Compound, Space group, System, Functional, Remark, Static dielectric constant, experiment
Na2MgSe2, Ibam, -1.2% uniaxial strain along [001], PBEsol, -, 16.1, -
Y2ScInN4, R3m, -1.5% biaxial strain in the (0001) plane, PBEsol, doubtful, 50.5, -
BeS2, Cccm, biaxially strained by +1.5% in the (001) plane, PBEsol, doubtful, 8.5, -
AlGa3P4, P-43m, biaxially strained by -1.2% in the (001) plane, PBEsol, -, 12.0, -
wurtzite AlN, -, uniaxially strained by +0.8% along [11-20], PBEsol, -, 8.7, "unstrained AlN (2H, P63mc): static permittivity = 8.5"
Li2O, Fm-3m, biaxially strained by +3.6% in the (001) plane, PBE, -, 8.8, "unstrained Li2O (Fm-3m): static permittivity = 8.8 (polycrystal, 298 K)"
BKLi2N2, I4/mmm, biaxially strained by +0.5% in the (110) plane, LDA, -, 11.5, -
BeO4Te, I-4, sheared by +3.6% between the [100] and [001] axes, r2SCAN, -, 5.2, -
Cd2SSe, P-4m2, -, PBE, doubtful, 11.4, -
zinc-blende GaP, F-43m, -, PBE, -, 12.9, "static permittivity = 11.1 (zincblende, 300 K)"
2H-SiC, P63mc, +1% uniaxial strain along [0001], PBE, -, 10.6, "unstrained SiC (4H, P63mc): static permittivity = 10.2"
rocksalt HLi, -, -, PBE, -, 14.9, static permittivity = 12.9 (table mostly at 300 K)
AlN3Sc2, P-3m1, -, PBEsol, -, 37.6, -
MgO2Zn, R-3m, uniaxially strained by +1% along [0001], r2SCAN, -, 16.2, -
Mg2SSe, P-4m2, uniaxially strained by -1% along [110], PBEsol, -, 7.0, -
AlInN2, P3m1, biaxially strained by -0.75% in the (0001) plane, LDA, doubtful, 10.3, -